Simulation summary

formula; space group; case; theory; remark; result; lab value
Fe14CoNi; I4/mmm, #139; -; PBEsol; -; "average DOS within approximately ±0.4 eV of the Fermi level 0.935 states/eV per atom; DOS spin polarization near E_F 5.32 %; largest atomic spin magnetic moment 2.416 μ_B"; -
PbSn2S3; P-3m1; -1.5% uniaxial strain along [1-100]; r2SCAN; -; "strain-induced change in total energy 1.173 meV atom⁻¹; σ (uniaxial, tension positive) -0.958 GPa"; -
CuAs2O6; P-1, #2; -; PBEsol+D3(BJ); -; largest atomic spin magnetic moment 0.587 μ_B; -
Sr2AuO2I; R-3m, #166; -; SevenNet-l3i5 (machine-learned potential); -; K_0 46 GPa; -
Ca6Pt2Au; P-31m; on the lattice of Sr6Pt2Au; r2SCAN; -; average DOS within approximately ±0.2 eV of the Fermi level 0.596 states/eV per atom; -
Ag2AuCu5; Amm2, #38; at 15 GPa; r2SCAN; -; V/N 13 Å^3/atom; -
Mn2Ta2CSi2; I4/mmm; -; r2SCAN; doubtful; "elastic stiffness coefficient c44 84.04 GPa; ν_VRH 0.251; aggregate compressional wave velocity V_P 6.106 km/s; isotropic aggregate V_S 3.521 km/s; Debye characteristic temperature from elastic data 497.3 K"; -
Co5Ir2; C2/m, #12; -; r2SCAN; doubtful: it includes the strain energy of another functional's geometry; formation energy 0.1 eV/atom; -
RuCu; Pm-3m, #221; -; optB86b-vdW; -; V/N 13 Å^3/atom; -
C7H6ClN3O4S2; P1; +0.5% biaxial strain in the (001) plane; rVV10; -; calculated VBM–CBM gap 3.3 eV; -
BeIn2SiN4; I-42m, #121; -; PBEsol; -; calculated VBM–CBM gap 1.3 eV; -
Nb2O5; Pnma, #62; -; optB86b-vdW; -; m_e* 1.04 mₑ; Nb2O5 (α): electron mass = 4 m_e (oxygen-deficient, n-type, Seebeck effect)
PbZnTe2; P4/mmm, #123; -; r2SCAN; -; average DOS within approximately ±0.2 eV of the Fermi level 0.305 states/eV per atom; -
Sr4PbTe5; I4/mmm, #139; -; SevenNet-l3i5 (machine-learned potential); without LO-TO splitting; highest optical phonon frequency at Γ 118 1/cm; -
double perovskite Ba2MnMoO6; -; -; r2SCAN; -; net magnetization 0.5 μB per atom; -
TaTiCo6; I4mm; -; vdW-DF; doubtful: it includes the strain energy of another functional's geometry; formation energy -0.2 eV/atom; -
C8H20Cl4Se2Sn; P21/c, #14; at 0.5 GPa; HSE06+D3(BJ); -; "calculated direct band gap 3.715 eV; hole effective mass m_h* harmonically averaged over directions 2.801 mₑ"; -
TaNi; Pm-3m, #221; -; PBEsol; -; calculated VBM–CBM gap 0.0 eV; -
Ti4W5; I4/mmm, #139; +1.2% uniaxial strain along [100]; PET-MAD-S 1.6 (machine-learned potential); -; V/N 16 Å^3/atom; -
Ti4FeAl2O; P-3m1; -; r2SCAN; doubtful; formation energy -0.9 eV/atom; -
CuCl2; -; nanosheet, +2.4% uniaxial strain in its plane, at right angles to a shortest lattice vector; r2SCAN; doubtful; net magnetization 0.3 μB per atom; -
Ti6CO2; P-31m, #162; -; mBEEF; -; formation energy -1.5 eV/atom; -
SrFeAlSe4; P4/nbm, #125; -; PBEsol+SOC; -; calculated VBM–CBM gap 0.0 eV; -
TaSn3S2Se6; P3m1; at 3 GPa; rev-vdW-DF2; -; average DOS within approximately ±0.4 eV of the Fermi level 0.232 states/eV per atom; -
HfCo4Ge6; I-42m, #121; -; MACE-MPA-0 (machine-learned potential); without LO-TO splitting; highest optical phonon frequency at Γ 294 1/cm; -
ZrGeO4; P4/nbm, #125; +2% biaxial strain in the (001) plane; HSE06; -; "calculated direct band gap 5.078 eV; strain-induced change in total energy 11.32 meV atom⁻¹; average in-plane stress (tensile positive) 8.592 GPa"; -
CuAuInSn2; P3m1, #156; -; HSE06; -; average DOS within approximately ±0.2 eV of the Fermi level 0.382 states/eV per atom; -
CrMg2AuN; P4/mmm, #123; -; PET-OMat-S (machine-learned potential); not the ground state; "Voigt–Reuss–Hill shear modulus 52.90 GPa; isotropic Young's modulus in the Voigt–Reuss–Hill (VRH) scheme 131.3 GPa; elastic stiffness coefficient c11 136.0 GPa; elastic stiffness coefficient c12 19.16 GPa; elastic stiffness coefficient c13 71.96 GPa; elastic stiffness coefficient c33 229.7 GPa"; -
GaB2P3; Imm2, #44; -; HSE06; -; formation energy -0.3 eV/atom; -
Si2C3; Imm2, #44; -; r²SCAN+rVV10; -; longest center-to-vertex distance in the C coordination polyhedron 1.795 Å; -
SrCaInN; Cmcm, #63; -; SevenNet-l3i5 (machine-learned potential); -; K_0 38 GPa; -
C6H4N2Se; P21/c, #14; at 1.5 GPa; HSE06+D3(BJ); without LO-TO splitting; highest optical phonon frequency at Γ 3248 1/cm; -